r2SCAN + T-matrix run on 4H-SiC [P63mc], Zn on C's site, 4H polytype, hexagonal (h) C site, charge +1, 3 unpaired electrons (remark: not checked against measurements; the defect's scattering is probably a little low; a weak resonance can come from the cell's size; leaves out scattering by the defect's spin or reorientation) finished: resonant phonon-scattering frequency = 4.2 THz
r2SCAN + T-matrix run on C [Fd-3m], interstitial Zn, charge -1, 1 unpaired electron (remark: not checked against measurements; leaves out scattering by the defect's spin or reorientation) finished: resonant phonon-scattering frequency = 6.9 THz